DFT results

Q: What does LAK give for Fe3Mo [Pm-3n, no. 223] (remark: doubtful)?
A: The mean atomic volume is 13.7 Å^3/atom.

Task: estimate the HSE06 result for Mo2N4VZr [P2/m, no. 10] (P2/m order with 67% unlike pairs).
Answer: density of states within about 0.4 eV of the Fermi energy 0.355 states/eV per atom

Task: estimate the HSE06 result for AsPSnZn [I2_12_12_1, no. 24] (+3.6% uniaxial strain along [100]).
Answer: calculated direct gap Eg,dir 1.021 eV, mh* (harmonic average over directions) 0.156 m_0, elastic strain energy 6.649 meV/atom and uniaxial stress (tension positive) 2.625 GPa

Q: What does DD-r²SCANH give for C7H5NO5 [P-1, no. 2] (-0.8% biaxial strain in the (100) plane)?
A: The calculated direct gap Eg,dir is 5.167 eV.

Q: What does PBEsol give for Al6CuPt [P-6m2, no. 187]?
A: The E_form is -0.23 eV per atom.

Q: What does HLE17 give for In4S2Se3Te [Pm, no. 6]?
A: The effective mass of electrons is 0.38 m_0.

Task: estimate the PBEsol result for Ca2CuNi2 [Immm, no. 71].
Answer: unit-cell parameter a 4.157 Å, cell parameter along the b axis 4.991 Å, lattice parameter c 8.563 Å, density ρ 4.881 g/cm^3 and avg. NN distance rNN 2.618 Å

Experimentally, MnTe2 (Pa-3) has a formation enthalpy of -125.6 kJ/mol, or -0.4339 eV/atom.
Task: estimate the rev-vdW-DF2 result for 1T-MnTe2 [P-3m1, no. 164].
Answer: E_form -0.19 eV per atom